Computed values

BiOI (001)/TaON (111) interface by r²SCAN+rVV10 → work per unit area to separate the interface into two free surfaces 0.302 J/m2, minimum distance across the interface d_min 3.22 angstrom, interface dipole (ID) -0.325 eV
CdTe (100)/MgO (100) heterostructure by r²SCAN+rVV10 with HSE06 band edges → VBM of the film relative to the substrate 2.44 eV, CBM of the film relative to the substrate -2.96 eV